Computed values

formula	space group	functional	result
Ba₄BiTe₃	Pm3̄m, No. 221	r2SCAN+rVV10	Te 5s orbital occupancy per atom 1.9; mean energy of the filled tellurium 5s states measured from the Fermi level -9.72 eV; Te 5p orbital occupancy per atom 5.4; mean energy of the filled tellurium 5p states measured from the Fermi level -1.39 eV
Br₈CsFe₂K	P1̄, No. 2	r2SCAN+U+rVV10	energy above hull (E_hull) 36 meV per atom; density 3.45 g/cm3
NdOsSi₃	I4mm, No. 107	r2SCAN	Im ε_inter at ħω = 0.5 eV 9.0; Im ε_inter at ħω = 0.75 eV 13; Im ε_inter at ħω = 1 eV 31; Im ε_inter at ħω = 1.25 eV 30; Im ε_inter at ħω = 1.5 eV 25; Im ε_inter at ħω = 2 eV 24
Y2ZnGa5	I4mm	r2SCAN	Im ε_inter at ħω = 3 eV 11; Im ε_inter at ħω = 5 eV 7.0